First-principles data

| compound | symmetry | method | remark | result |
|---|---|---|---|---|
| β-Mg₂V₂O₇ | - | r2SCAN with HSE06 band edges | only lower bounds | p-type limit of EF − EV 1.92 eV; EC − EF at the n-type dopability limit 0.16 eV |
| La₃AgO₆ | P2/m, no. 10 | r2SCAN with HSE06 band edges | only lower bounds | p-type limit of EF − EV 0.95 eV |
| sphalerite (ZnS) | - | r2SCAN with HSE06 band edges | - | p-type limit of EF − EV -0.36 eV; EC − EF at the n-type dopability limit 0.12 eV |
| BiSbTe₃ | R3m, no. 160 | r2SCAN+rVV10 with HSE06 band edges | - | p-type limit of EF − EV -0.22 eV; EC − EF at the n-type dopability limit 0.17 eV |
| Ba₂VN₃ | Cmce, no. 64 | r2SCAN with HSE06 band edges | - | p-type limit of EF − EV 0.37 eV; EC − EF at the n-type dopability limit -0.63 eV |
| orthorhombic perovskite LaScO₃ | - | r2SCAN with HSE06 band edges | only lower bounds | p-type limit of EF − EV 0.78 eV; EC − EF at the n-type dopability limit 0.33 eV |
| CuGa₂AsSe₂ | I4̄m2, no. 119 | r2SCAN with HSE06 band edges | - | p-type limit of EF − EV -0.14 eV; EC − EF at the n-type dopability limit 0.00 eV |
| Ga₂GeO₅ | Cmcm, no. 63 | r2SCAN with HSE06 band edges | - | p-type limit of EF − EV 2.31 eV; EC − EF at the n-type dopability limit 0.68 eV |
| perovskite LaTmO₃ | - | r2SCAN with HSE06 band edges | - | p-type limit of EF − EV 0.79 eV; EC − EF at the n-type dopability limit 1.00 eV |
| Sr₂MgSb₂ | Cmc2₁, no. 36 | r2SCAN+rVV10 with HSE06 band edges | - | p-type limit of EF − EV 0.12 eV; EC − EF at the n-type dopability limit -0.33 eV |
| SrAlF5 | P21/c | r2SCAN with HSE06 band edges | only lower bounds | p-type limit of EF − EV 0.62 eV |
| BiO(IO3) | Pca21 | r2SCAN+rVV10 with HSE06 band edges | - | p-type limit of EF − EV 1.09 eV; EC − EF at the n-type dopability limit 1.30 eV |
| Ra2In2O5 | Ima2 | r2SCAN with HSE06 band edges | - | p-type limit of EF − EV 0.42 eV; EC − EF at the n-type dopability limit -0.59 eV |
| C₁₅H₁₀Cl₂O | P1̄, no. 2 | r2SCAN+rVV10 with HSE06 band edges | - | p-type limit of EF − EV 1.67 eV; EC − EF at the n-type dopability limit -0.02 eV |
| BaYCuTe₃ | Cmcm, no. 63 | r2SCAN+rVV10 with HSE06 band edges | - | p-type limit of EF − EV -0.37 eV; EC − EF at the n-type dopability limit 0.32 eV |
| AgAlP₂S₆ | Fdd2, no. 43 | r2SCAN with HSE06 band edges | - | p-type limit of EF − EV 0.54 eV; EC − EF at the n-type dopability limit 1.68 eV |